According to r2SCAN, SbAlB2P4 [Pm] has a mean distance between the antimony site and the 4 closest atoms of 2.541 Å. According to r2SCAN, monoclinic In2Al2SbAs3 [Cm, no. 8] has a mean distance between the antimony site and the 4 closest atoms of 2.710 Å.